Calculated properties

amorphous Ti54Al36O10, melt-quenched; r2SCAN on PBEsol geometries (remark: a learned potential made the glass); approximate fraction of the projected DOS at the Fermi energy on Ti atoms: 96 %; approximate fraction of the projected DOS at the Fermi energy on Al atoms: 3 %; approximate fraction of the projected DOS at the Fermi energy on O atoms: 1 %
scandium trialuminide (Al3Sc) (#221), Ta randomly substituted for Sc, concentration 12% on the scandium sublattice, 2.9 per 100 sites overall; r2SCAN on PBEsol geometries; approximate relative contribution of scandium to the PDOS at EF: 57 %; approximate relative contribution of aluminum to the PDOS at EF: 29 %; approximate relative contribution of tantalum to the PDOS at EF: 14 %
Ta54Si36N10 in the amorphous state, amorphized by a melt-quench cycle; r2SCAN on PBEsol geometries (remark: a learned potential made the glass); approximate fraction of the projected DOS at the Fermi energy on Ta atoms: 91 %; approximate fraction of the projected DOS at the Fermi energy on Si atoms: 6 %; approximate fraction of the projected DOS at the Fermi energy on N atoms: 2 %
amorphous Ta48N12O40, melt-quenched; r2SCAN on PBEsol geometries (remark: not fully relaxed; a learned potential made the glass); approximate fraction of the projected DOS at the Fermi energy on Ta atoms: 91 %; approximate fraction of the projected DOS at the Fermi energy on N atoms: 3 %; approximate fraction of the projected DOS at the Fermi energy on O atoms: 7 %
Ta36Al54C10 in the amorphous state, amorphized by a melt-quench cycle; r2SCAN on PBEsol geometries (remark: a learned potential made the glass); approximate fraction of the projected DOS at the Fermi energy on Ta atoms: 86 %; approximate fraction of the projected DOS at the Fermi energy on Al atoms: 11 %; approximate fraction of the projected DOS at the Fermi energy on C atoms: 3 %
amorphous Ti48Al12C40, melt-quenched; r2SCAN on PBEsol geometries (remark: some light atoms bonded to each other; a learned potential made the glass); approximate fraction of the projected DOS at the Fermi energy on Ti atoms: 91 %; approximate fraction of the projected DOS at the Fermi energy on Al atoms: 2 %; approximate fraction of the projected DOS at the Fermi energy on C atoms: 7 %
Ti36Si54C10 in the amorphous state, amorphized by a melt-quench cycle; r2SCAN on PBEsol geometries (remark: some light atoms bonded to each other; a learned potential made the glass); approximate fraction of the projected DOS at the Fermi energy on Ti atoms: 83 %; approximate fraction of the projected DOS at the Fermi energy on Si atoms: 15 %; approximate fraction of the projected DOS at the Fermi energy on C atoms: 2 %
amorphous Ti30Si45C25, melt-quenched; r2SCAN on PBEsol geometries (remark: some light atoms bonded to each other; not fully relaxed; a learned potential made the glass); approximate fraction of the projected DOS at the Fermi energy on Ti atoms: 78 %; approximate fraction of the projected DOS at the Fermi energy on Si atoms: 15 %; approximate fraction of the projected DOS at the Fermi energy on C atoms: 7 %
Ti54Al36N10 in the amorphous state, amorphized by a melt-quench cycle; r2SCAN on PBEsol geometries (remark: a learned potential made the glass); approximate fraction of the projected DOS at the Fermi energy on Ti atoms: 96 %; approximate fraction of the projected DOS at the Fermi energy on Al atoms: 3 %; approximate fraction of the projected DOS at the Fermi energy on N atoms: 1 %
Ti36Al24N40 in the amorphous state, amorphized by a melt-quench cycle; r2SCAN on PBEsol geometries (remark: a learned potential made the glass); approximate fraction of the projected DOS at the Fermi energy on Ti atoms: 87 %; approximate fraction of the projected DOS at the Fermi energy on Al atoms: 4 %; approximate fraction of the projected DOS at the Fermi energy on N atoms: 9 %
Ir50Ta50 in the amorphous state, amorphized by a melt-quench cycle; r2SCAN on PBEsol geometries (remark: a learned potential made the glass); approximate fraction of the projected DOS at the Fermi energy on Ir atoms: 43 %; approximate fraction of the projected DOS at the Fermi energy on Ta atoms: 57 %
amorphous Ir65Ta35, melt-quenched; r2SCAN on PBEsol geometries (remark: a learned potential made the glass); approximate fraction of the projected DOS at the Fermi energy on Ir atoms: 68 %; approximate fraction of the projected DOS at the Fermi energy on Ta atoms: 32 %
amorphous Al3V, melt-quenched, begun with parallel moments; PBEsol (remark: a learned potential made the glass); approximate fraction of the projected DOS at the Fermi energy on Al atoms: 14 %; approximate fraction of the projected DOS at the Fermi energy on V atoms: 86 %
Mo48N12O40 in the amorphous state, amorphized by a melt-quench cycle; r2SCAN on PBEsol geometries (remark: a learned potential made the glass); approximate fraction of the projected DOS at the Fermi energy on Mo atoms: 88 %; approximate fraction of the projected DOS at the Fermi energy on N atoms: 3 %; approximate fraction of the projected DOS at the Fermi energy on O atoms: 9 %
Ti54N36O10 in the amorphous state, amorphized by a melt-quench cycle; r2SCAN on PBEsol geometries (remark: one sample is partly crystalline; a learned potential made the glass); approximate fraction of the projected DOS at the Fermi energy on Ti atoms: 93 %; approximate fraction of the projected DOS at the Fermi energy on N atoms: 5 %; approximate fraction of the projected DOS at the Fermi energy on O atoms: 2 %
amorphous Mo60Si15O25, melt-quenched; r2SCAN on PBEsol geometries (remark: a learned potential made the glass); approximate fraction of the projected DOS at the Fermi energy on Mo atoms: 94 %; approximate fraction of the projected DOS at the Fermi energy on Si atoms: 1 %; approximate fraction of the projected DOS at the Fermi energy on O atoms: 4 %
Mo30Si45C25 in the amorphous state, amorphized by a melt-quench cycle; r2SCAN on PBEsol geometries (remark: some light atoms bonded to each other; a learned potential made the glass); approximate fraction of the projected DOS at the Fermi energy on Mo atoms: 82 %; approximate fraction of the projected DOS at the Fermi energy on Si atoms: 11 %; approximate fraction of the projected DOS at the Fermi energy on C atoms: 7 %
Ti60Al15C25 in the amorphous state, amorphized by a melt-quench cycle; r2SCAN on PBEsol geometries (remark: some light atoms bonded to each other; a learned potential made the glass); approximate fraction of the projected DOS at the Fermi energy on Ti atoms: 96 %; approximate fraction of the projected DOS at the Fermi energy on Al atoms: 1 %; approximate fraction of the projected DOS at the Fermi energy on C atoms: 3 %
copper (Cu) (#225), Ir randomly substituted for Cu, defect-to-lattice-site ratio 2.9:100; r2SCAN on PBEsol geometries; approximate relative contribution of copper to the PDOS at EF: 88 %; approximate relative contribution of iridium to the PDOS at EF: 12 %
amorphous Ta24Ti36N40, melt-quenched; r2SCAN on PBEsol geometries (remark: a learned potential made the glass); approximate fraction of the projected DOS at the Fermi energy on Ta atoms: 36 %; approximate fraction of the projected DOS at the Fermi energy on Ti atoms: 58 %; approximate fraction of the projected DOS at the Fermi energy on N atoms: 7 %